Simulation summary

[DFT (PBEsol)] Ti2AlN (P63/mmc), (0001) biaxial strain, ε = +1%: V/N = 13.0 A^3/atom
[DFT (r2SCAN)] Cd3Sc3As3SeS2 (Cm): V/N = 27.4 A^3/atom